r2SCAN+rVV10 shifted to the HSE06 gap run on NaAg2Br3 [I4/mmm, no. 139] finished: refractive index perpendicular to the c axis at 589 nm = 2.13, refractive index at 589 nm for light polarized along c = 2.11